amorphous InGaZnO₄ with a low mass density of 4.75 g cm⁻³, In atom (bonded to 4 O; to 5 O without the defect; 2.57 Å from the defect) at an O vacancy (charge 0; the missing O was bonded to 2 In, 1 Ga and 1 Zn; nearest metals Zn at 1.8 Å, Ga at 1.9 Å, In at 2.6 Å, In at 2.6 Å and Ga at 3.3 Å) by DFT-r2SCAN (remark: such values missed their lab check, which had only other elements; a learned potential made the glass) => ¹¹⁵In quadrupolar coupling constant C_Q 385 MHz, electric-field-gradient (EFG) asymmetry η 0.46